At the vdW-DF-cx level, CuAgHf<sub>4</sub> in No. 123 shows a volume of 19.1 Å³ per atom.
At the GGA-PBEsol level, TiCu<sub>4</sub>Te<sub>2</sub>S<sub>2</sub> in No. 42 shows a transverse speed of sound in a polycrystal of 2.390 km/s and an elastic Debye temperature of 294.7 K.